First-principles data

AlN (aluminum nitride), Zr–S defect pair (Zr(Al)–S(N)), charge 0, spin 1, about C3v symmetry, nucleus: Al with 4 N at 1.87 to 1.96 Å, 2.76 Å from the atom with the most spin, mean of 3 alike; HSE06; ²⁷Al nuclear quadrupole coupling constant (NQCC): -4.08 MHz; quadrupolar asymmetry parameter η_Q: 0.69; net unpaired spin inside the atomic Voronoi polyhedron: 0.049 electrons; integrated p spin density inside the atomic PAW sphere: 0.002 electrons; d-projected spin magnetization within the atom's PAW sphere: 0.011 electrons
theta-Al2O3 in C2/m, Si on Al's site, charge 0, spin 1/2, on the Al site with 4 O at a mean 1.77 Å, about C1 symmetry, nucleus: Al with 4 O at 1.77 to 1.83 Å, 2.56 Å from the atom with the most spin; r²SCAN on HSE06 geometries (remark: this charge is never the stable one); ²⁷Al nuclear quadrupole coupling constant (NQCC): 5.71 MHz; net unpaired spin inside the atomic Voronoi polyhedron: 0.164 electrons